Simulation summary

crystal  space group  system  functional  result
As4Pd4Y3  Immm, orthorhombic  -  vdW-DF3-opt2  density of states within about 0.4 eV of the Fermi level 0.395 states/eV per atom
Br3ClCs2Ge  Immm, orthorhombic  -3% (001) biaxial strain  SCAN+rVV10  volume 35 Å³ per atom
GeMnSc  P-62m, hexagonal  -  DFT (r2SCAN)  transverse speed of sound in a polycrystal 3.431 km/s; elastic Debye temperature 434.7 K
AlRu7  P2/m, monoclinic  at the lattice parameters of AlCu7  DFT (PBEsol)  calculated band gap 0.0 eV